Computed values

We ran CCSD(T)//ωB97X-D3(BJ) on gaseous ZrCl3 (name: zirconium trichloride) (remark: not checked against measurements; a ground state's spin is unsure) and found that its adiabatic electron affinity is 1.45 eV and its anion vertical detachment energy is 1.54 eV.
We ran HSE06 on r2SCAN geometries on a Ga atom (neighbours O at 1.88, 1.92, 1.93 and 1.96 Å; nearest metal Ga at 2.87 Å; 1.7 Å from the defect) at an O vacancy (charge +1; the missing O was bonded to 2 Ga and 1 Zn; nearest metals Ga at 1.7 Å, Ga at 1.7 Å, Zn at 2.6 Å, Ga at 3.3 Å and Zn at 3.5 Å) in amorphous In-Ga-Zn oxide (In:Ga:Zn = 1:3:2) (remark: not checked against measurements; a learned potential made the glass; this method's Ga and In couplings were 30 to 70% too small in two measured radicals; the isotropic part lacks core polarization; this form is never the stable one in HSE06) and found that its isotropic ⁶⁹Ga hyperfine coupling is 322 MHz, its principal ⁶⁹Ga hyperfine value (smallest in size) is 300 MHz, its principal ⁶⁹Ga hyperfine value (middle in size) is 304 MHz and its principal ⁶⁹Ga hyperfine value (largest in size) is 362 MHz.
We ran PBE0-D3(BJ)/SMD//B3LYP-D4 on the aqueous cleavage of the Si-O bond of Si(OH)-O at a corner of the prism Si6O9, on the edge between its two triangles, whose other corners bear H (a cluster model of SiO2) by F⁻ (3 further explicit waters, etchant at 1 mol/L, associative path) (remark: this method missed its lab check) and found that its Gibbs energy barrier at 25 °C (largest rise from the reactants or any minimum reached first) is 63.4 kJ/mol and its log10 of the Eyring rate per bond in s⁻¹ (25 °C, 1 mol/L of etchant) is 1.7.
When V$_\text{O}$-As$_\text{Si}$ in α-quartz silicon(IV) oxide (charge 0, spin 1/2, about C1 symmetry, nucleus: As with 3 O at 1.77 to 1.78 Å, part of the defect, 2.93 Å from the atom with the most spin) is calculated with DD-PBE0 on HSE06 geometries (remark: the isotropic part lacks core polarization), the isotropic ⁷⁵As hyperfine coupling a is 1714 MHz and the axial ⁷⁵As hyperfine coupling b (A∥ = a + 2b) is 49.5 MHz.
We ran r2SCAN+rVV10 on B1-phase Al$_{0.83}$Sc$_{0.17}$N with Gd occupying 2.08% of cation sites (fully relaxed, single Al$_{39}$Sc$_{8}$GdN$_{48}$ SQS) and found that its effective coordination number of Al is 5.9, its mean bond length of Al is 2.052 Å, its effective coordination number of Sc is 5.9, its mean bond length of Sc is 2.143 Å, its effective coordination number of Gd is 5.9 and its mean bond length of Gd is 2.224 Å.
We ran HISS on O vacancy with added N near the amorphous HfO$_{2}$/amorphous InGaZn$_{4}$O$_{7}$ interface (1.8 Å into the a-InGaZn$_{4}$O$_{7}$ from interface 1) (remark: one site in one model; includes a wider rearrangement of the stack; the same calculation in HSE06 missed its lab check) and found that its transition level above valence band of amorphous InGaZn4O7 (+4/+3) is 2.16 eV.
We ran transition-state theory on rev-vdW-DF2//r2SCAN+rVV10 on the reaction [C4H10N]* + HfCp(NMe2)3 → NMe2* + [C4H10N]Hf(C5H5)(NMe2)2 (HfCp(NMe2)3 = (cyclopentadienyl)tris(dimethylamido)hafnium) at a full inhibitor layer of butylamine (bound by BuNH2 + OH* → C4H10N* + H2O; 4.2 per nm²), less one molecule per cell, on OH-terminated amorphous HfO$_{2}$ (6.7 OH nm⁻²) (1.19 nm² periodic slab, gas held at 10 Pa) (remark: not checked against measurements; from a constrained structure, not a true saddle; in the adsorbed product the ligand only bridges to the surface; one patch of a glass that a learned potential made; the constraint may raise the top; with estimated vibrations) and found that its log10 of the reverse rate constant in s⁻¹ (250 °C) is 9.5.
When a Ga atom (neighbours O at 1.83, 1.85 and 1.85 Å; H at 1.68 Å; nearest metal In at 3.04 Å; 1.68 Å from the defect) at an O vacancy holding one H (charge +1; as H on metal; the missing O was bonded to 1 In, 1 Ga and 2 Zn; nearest metals Ga at 1.8 Å, Zn at 2.0 Å, Zn at 2.4 Å, In at 2.6 Å and Zn at 3.5 Å) in amorphous In-Ga-Zn oxide (In:Ga:Zn = 2:1:3) is calculated with r2SCAN ΔSCF (remark: not checked against measurements; a learned potential made the glass; without the cell's charged background, about 0.2 eV higher per unit of positive charge), the core-level Ga 2p binding-energy shift (relative to its element's mean in the defect-free film) is 0.34 eV.
We ran LAK on r2SCAN geometries on an O atom (bonded to 3 Zn at 1.90 to 1.94 Å) in amorphous In-Ga-Zn-O (In:Ga:Zn = 1:1:2) (defect-free quenched configuration #2) (remark: such values missed their lab check; a learned potential made the glass) and found that its quadrupole coupling C_Q of ¹⁷O is 3.70 MHz.
We ran DFT-PBEsol on La2Rh3Si5 (space group Ibam) (r2SCAN structure, axes c < a < b) and found that its product ρλ of resistivity and mean free path (constant mean free path, along a) is 33.7 ×10⁻¹⁶ Ω m², its product ρλ of resistivity and mean free path (constant mean free path, along b) is 24.0 ×10⁻¹⁶ Ω m², its product ρλ of resistivity and mean free path (constant mean free path, along c) is 18.8 ×10⁻¹⁶ Ω m² and its product ρλ of resistivity and mean free path (constant mean free path, from the conductivity's mean over directions) is 24.1 ×10⁻¹⁶ Ω m².
When an In atom (neighbours O at 2.14, 2.18, 2.18, 2.24 and 2.36 Å; H at 1.89 Å; nearest metal Zn at 3.14 Å; 1.89 Å from the defect) at interstitial H (charge -1; as H on metal; nearest metals In at 1.9 Å, Zn at 2.0 Å, In at 2.0 Å, Ga at 3.2 Å and In at 3.5 Å) in amorphous In-Ga-Zn-O (In:Ga:Zn = 4:1:1) is calculated with DFT-r2SCAN (remark: not checked against measurements; a learned potential made the glass; usually not the lowest form at this charge; without the cell's charged background, about 0.2 eV higher per unit of positive charge; with the core hole its sign may differ), the initial-state In 1s binding-energy shift (relative to its element's mean in the defect-free film) is -0.01 eV and the initial-state In 1s binding-energy shift (relative to the same atom without the defect) is 0.06 eV.
When the reaction O-H* + SiMe3(NMe2) → O-SiMe3* + HNMe2 (SiMe3(NMe2) = (dimethylamino)trimethylsilane) on hydroxylated rutile SnO2(110), with 4.7 terminal OH and 4.7 bridging OH per nm² (slab cell with a surface area of 1.29 nm²) is calculated with rev-vdW-DF2//r2SCAN+rVV10 (remark: not checked against measurements; sensitive to the slab's thickness), the reaction energy (from the separated reactants to the adsorbed products) is -0.72 eV, the reaction energy (from the separated reactants to the separated products) is -0.22 eV, the reaction energy (from the separated reactants to the separated products, with the surface annealed) is -0.69 eV and the desorption energy of the gaseous product is 0.49 eV.
We ran harmonic transition-state theory on RPBE//rev-vdW-DF2 on CCCCC(ads) → CCCC(ads) + C(ads) on mixed-terminated (Al/Ni) NiAl(110) and found that its log10 of the forward rate constant in s⁻¹ (200 °C) is -5.0, its log10 of the forward rate constant in s⁻¹ (300 °C) is -1.9, its log10 of the forward rate constant in s⁻¹ (400 °C) is 0.3 and its log10 of the backward rate constant in s⁻¹ (300 °C, per site at unit coverages) is 3.6.
When (cyclopentadienyl)tris(dimethylamido)hafnium adsorbed on a full inhibitor layer of aniline (bound by aniline → C6H6N* + ½ H2; 5.4 per nm²) on clean copper (111) surface (slab cell with a surface area of 1.48 nm²) is calculated with r2SCAN+rVV10 (remark: not checked against measurements), the molecular adsorption energy (negative if bound) is -0.64 eV.
When fluorinated monoclinic ZrO$_{2}$(001) with 7.5 bridging fluorine atoms per nm², after adsorbing 3.7 HF molecules per nm² (A = 1.07 nm² per surface cell) is calculated with r2SCAN+rVV10, the highest occupied level of the slab's upper half (relative to vacuum) is -8.44 eV and the lowest unoccupied level of the slab's upper half (relative to vacuum) is -3.82 eV.
When the reaction Hf(NMe2)4 → Hf(NMe2)3* + NMe2* (Hf(NMe2)4 = tetrakis(dimethylamido)hafnium) on OH-terminated amorphous InGaZnO$_{4}$ (6.9 OH nm⁻²) (slab cell with a surface area of 1.16 nm²) is calculated with HSE06-D3(BJ)//r2SCAN+rVV10 (remark: r2SCAN+rVV10 missed its lab check on barriers; a lower, reacted state exists; crowded by its periodic images; one patch of a glass that a learned potential made; the saddle may be that of another motion; the slab has a lower form), the activation barrier (from the adsorbed state) is 0.95 eV.
When an isolated pair of neutral Co and In atoms (lowest electronic state found, relative to the separate atoms) is calculated with scalar-relativistic Hartree-Fock (remark: not checked against measurements), the interaction energy (0.3 Å apart) is 8360.7 eV, the interaction energy (0.35 Å apart) is 5634.5 eV, the interaction energy (0.4 Å apart) is 3924.5 eV, the interaction energy (0.45 Å apart) is 2833.7 eV, the interaction energy (0.5 Å apart) is 2060.9 eV and the interaction energy (0.6 Å apart) is 1086.9 eV.
When a supported Ru_6 cluster on a graphene sheet (lowest-energy geometry found, no chemical reaction with the support) is calculated with rev-vdW-DF2 (remark: the same calculation in r2SCAN+rVV10 missed its lab check; the program warned about an electronic state), the energy to detach one atom as an isolated adatom is 2.98 eV.
We ran r2SCAN+rVV10 on SiH$_{2}$Cl$_{2}$ adsorbed on the bare (111) facet of Pt (coverage 0.94 per nm², reacted: split into SiCl2 (on Pt) and 2 × H (on Pt), 2 Si-H bonds opened) and found that its shortest bond from adsorbate Si to surface Pt is 2.28 Å and its shortest bond from adsorbate H to surface Pt is 1.83 Å.
We ran DFT-r2SCAN on a Zn atom (bonded to 4 O at 1.92 to 2.29 Å) in amorphous In-Ga-Zn-O (In:Ga:Zn = 3:1:2) (defect-free quenched configuration #4) (remark: such values missed their lab check; a learned potential made the glass) and found that its quadrupole coupling C_Q of ⁶⁷Zn is 34.6 MHz and its field-gradient asymmetry η is 0.80.
We ran DFT-r2SCAN on O vacancy near the amorphous HfO$_{2}$/amorphous SiO$_{2}$ interface (2.0 Å into the amorphous HfO2 from interface 1, total charge 0, reaction: among the atoms of the O vacancy + H2, a step that breaks Hf-H, Hf-O, Hf-H, Hf-O, Hf-O and Hf-H and forms Hf-O, Hf-H, Hf-O, Hf-O, Hf-O, Hf-O, Hf-H, Hf-H and O-Si) (remark: one path at one site in one model; a more direct path may be much lower; may include a change elsewhere in the stack; a doubtful saddle; no saddle lies above both ends; not checked against measurements) and found that its energy of the transition state relative to the neutral site alone and H2 in the gas is 0.17 eV.
When P$_\text{Mo}$ in 2H-molybdenum(IV) telluride is calculated with DD-RSH-CAM (remark: a charge may not be stable; this method missed its lab check), the transition level above valence band (-1/-2) is 1.07 eV and the transition level below conduction band (-1/-2) is 0.07 eV.
When a Si DB backed by three O atoms near the Si(001)/SiO$_{2}$ interface (3.1 Å into the a-SiO$_{2}$ from interface 1) is calculated with HISS (remark: one site in one model; one charge is only metastable; the same calculation in HSE06 missed its lab check), the transition level above valence band of Si (0/-1) is 1.89 eV.
We ran TASK on r2SCAN geometries on the anti-phase boundary on the (110) plane in cadmium(II) telluride (CdTe) (space group F$\bar{4}$3m, #216) (one fault every 30 Å, translated parallel to the plane from the ideal position, stretched 2% along both in-plane axes) (remark: not checked against measurements) and found that its calculated band gap narrowing is 0.782 eV, its valence band edge relative to the perfect crystal's is 0.572 eV and its conduction band edge relative to the perfect crystal's is -0.210 eV.
We ran rev-vdW-DF2 on r2SCAN+rVV10 geometries on one Ar atom in porous OSG low-k dielectric (SiCOH) with Si:CH3 = 3:2 (represented by Si$_{27}$C$_{18}$O$_{45}$H$_{54}$) (at one supercell's bottleneck, with a closest Ar–H contact of 2.98 Å and its centre 2.94 Å from the nearest atom of the empty host) (remark: not checked against measurements; the glass is a bond-switching model) and found that its barrier to permeation (highest point of the easiest path through the glass, relative to the free gas) is -0.13 eV and its barrier to diffusion (highest point of the easiest path through the glass, relative to the lowest site) is 0.07 eV.
We ran optB88-vdW//r2SCAN+rVV10 on the reaction MoCl5 → MoCl4* + Cl* at a full inhibitor layer of aniline (bound by aniline + OH* → C6H6N* + H2O; 3.9 per nm²) on OH-terminated amorphous Ta$_{2}$O$_{5}$ (4.7 OH nm⁻²) (slab cell with a surface area of 1.27 nm²) (remark: not checked against measurements; from a constrained structure, not a true saddle; its electronic state is in doubt; one patch of a glass that a learned potential made; the adsorbed precursor is ionized, so this holds only at about one per cell; the constraint may raise the top; the slab has a lower form) and found that its activation barrier (from the adsorbed state) is 2.30 eV.
When an O atom (bonded to 3 In and 1 Zn; 3.95 Å from the defect) at interstitial H (charge -1; as a hydroxyl; nearest metals Zn at 2.3 Å, In at 2.5 Å, Zn at 2.5 Å, In at 2.6 Å and Ga at 2.7 Å) in amorphous In-Ga-Zn oxide (In:Ga:Zn = 2:1:2) is calculated with HSE06 on r2SCAN geometries (remark: such values missed their lab check; a learned potential made the glass; it may ionize in a larger cell; metals trap two of the electrons, and in HSE06 such forms are almost never as stable as charge +1; includes a lasting rearrangement of the glass), the quadrupole coupling C_Q of ¹⁷O is -1.91 MHz.
When N$_\text{i}$ in aluminium nitride (AlN) (charge -2, spin 1/2, about Cs symmetry, nucleus: N with 3 Al at 1.77 to 1.92 Å, part of the defect, 2.08 Å from the atom with the most spin) is calculated with DD-PBE0 on HSE06 geometries (remark: this charge is never the stable one), the isotropic ¹⁴N hyperfine coupling a is 35.9 MHz, the axial ¹⁴N hyperfine coupling b (A∥ = a + 2b) is 19.4 MHz, the quadrupole coupling eQVzz/h of ¹⁴N is 3.67 MHz and the net spin on the atom (in its Voronoi cell) is 0.390 electrons.
We ran rev-vdW-DF2 on an ordered monolayer of the phosphonic acid C11H23O3P (R-PO(OH)2 → RPO3H* + H*, R = undec-10-enyl, H* on a surface anion) on bare α-Al2O3(0001) (3.41 molecules per nm², 2 per cell) (remark: this kind of calculation missed its lab check; such tilts were far too large; protons moved, so the layer isn't quite the equation's product; includes a rearrangement of the surface) and found that its mean tilt of the tails from the surface normal is 50.5 degrees.
When P42/nmc Hf$_{0.5}$Zr$_{0.5}$O$_{2}$ containing 6.25 cation% La, compensating O vacancies on 1.56% and further uncompensated O vacancies on 1.56% of the O sites (fully relaxed, single Hf$_{15}$Zr$_{15}$La$_{2}$O$_{62}$ SQS) is calculated with r2SCAN+rVV10 (remark: the tetragonal cell is distorted, and is tetragonal only on average; the cell is held, and may deform if free), the effective polar phonon frequency is 116 cm-1.
We ran DFT-r2SCAN on a Zn atom (bonded to 4 O; 3.84 Å from the defect) at an O vacancy holding one H (charge +1; as H on metal; the missing O was bonded to 1 In, 1 Ga and 1 Zn; nearest metals In at 1.8 Å, Zn at 2.5 Å, Ga at 2.6 Å, In at 3.2 Å and Zn at 3.4 Å) in amorphous In-Ga-Zn-O (In:Ga:Zn = 1:1:4) (remark: such values missed their lab check; a learned potential made the glass) and found that its quadrupole coupling C_Q of ⁶⁷Zn is 12.0 MHz and its field-gradient asymmetry η is 0.78.
We ran ωB97X-D3(BJ) on gaseous WF3(OH)⁺ (doublet, cation of: trifluoro(hydroxo)tungsten) and found that its W-F distance (center to ligand) is 1.801 Å, its W-O distance is 1.790 Å, its smallest F-W-F angle is 99 degrees, its largest F-W-F angle is 129 degrees, its smallest F-W-O angle is 101 degrees and its largest F-W-O angle is 132 degrees.